We ran HSE06 hybrid DFT on BaSnO2 in Pmmn and found that its ΔH_f is -2.0 eV atom⁻¹.
When Mg2Rh2Zn in P4/mbm is calculated with HSE12s (remark: doubtful), the electronic DOS in a window of about ±0.2 eV centered on the Fermi energy is 0.292 states/eV per atom.
When Sc substituting for Zr in Zr2Pd9Zn in P4/mmm (1 in 4) is calculated with r2SCAN meta-GGA, the electronic DOS in a window of about ±0.4 eV centered on the Fermi energy is 0.525 states/eV per atom.
We ran DFT (PBEsol) on LiBaAlF6 (11-20) in P312 (10.3 Å film) and found that its ionization potential is 7.9 eV.
When LiRuO3 in Pnma is calculated with HSEsol, the electronic DOS in a window of about ±0.4 eV centered on the Fermi energy is 0.397 states/eV per atom.
When CdSnZn2Te4 in I-4 is calculated with r2SCAN+rVV10, the volume per atom is 33 Å3/atom.
We ran vdW-DF2 on Tl substituting for Ga in LaPdGaAl in R3m (1 in 8) and found that its electronic DOS in a window of about ±0.4 eV centered on the Fermi energy is 0.717 states/eV per atom.
When Y3Pt (001) in Pnma (9.7 Å film) is calculated with DFT (PBEsol), the work function Φ is 3.4 eV.
When Rb2LiAs (010) in Cmcm (16.4 Å film) is calculated with HSE06 hybrid DFT, the calculated minimum direct band gap is 0.350 eV.
We ran DFT (PBEsol) on Ru3Rh3Co in R3m and found that its electronic DOS in a window of about ±0.4 eV centered on the Fermi energy is 1.182 states/eV per atom, its spin polarization near E_F is -6.70 % and its largest on-site spin moment is 1.756 Bohr magnetons.
When the (010) surface of Au7Zn2Ga2 in Imm2 (18.5 Å film) is calculated with r2SCAN+SOC, the electronic DOS in a window of about ±0.2 eV centered on the Fermi energy is 0.275 states/eV per atom.
When a neutral Sb vacancy in Ta2NbSb in P4_2/mmc (32-atom cell, from the pure elements) is calculated with r2SCAN meta-GGA, the energy of formation is 5.3 eV.
When the (10-10) surface of BaMgAu in P-62m (21.0 Å film) is calculated with DFT (PBEsol), the work function Φ is 2.3 eV.
We ran r2SCAN meta-GGA on Si substituting for Sb (site 1 of 2) in FrRbSb3 in Fmmm (1 in 18) (remark: doubtful: the moment doesn't fit the electron count, so bands are partly filled on this k-mesh) and found that its cell spin magnetic moment is 0.750 Bohr magnetons and its largest on-site spin moment is 0.126 Bohr magnetons.
We ran N12 on In3Ga2AsNSb3 in P1 and found that its volume per atom is 26 Å3/atom.
When a neutral Ca vacancy (next to 1 As, 3 Br and 2 P) in Ca4PAsBr2 in P2/m (32-atom cell) is calculated with r2SCAN meta-GGA, the average outward displacement of the defect's nearest neighbors is 0.080 Å and the maximum host-atom displacement Δr_max is 0.184 Å.